Calculated properties

r2SCAN gives YB₂C₂ in I4/mcm, tetragonal an avg. Bader charge (Y) of 1.86 e, an avg. Bader charge (B) of 1.72 e and an avg. Bader charge (C) of -2.65 e.

r2SCAN predicts that La4CuAu in Pnma has an avg. Bader charge (La) of 0.80 e, an avg. Bader charge (Cu) of -1.47 e and an avg. Bader charge (Au) of -1.73 e.